PBEsol+D3(BJ) run on PbMg2S3 [P-3m1], (11-20) slab, 9.5 Å film (remark: doubtful: it includes the strain energy of another functional's geometry) finished: γ_surf = 1.1 J/m2